Calculated properties

We ran PBE on SrMg3 [#194] (+0.75% biaxial strain in the (0001) plane) (remark: doubtful) and found that its E_strained − E_unstrained is 0.320 meV atom⁻¹.
We ran PET-OMat-S (machine-learned potential) on Ge3Si [P3m1] (-1.5% biaxial strain in the (0001) plane) and found that its E_strained − E_unstrained is 5.348 meV atom⁻¹ and its mean in-plane stress σ∥ (positive = tensile) is -2.569 GPa.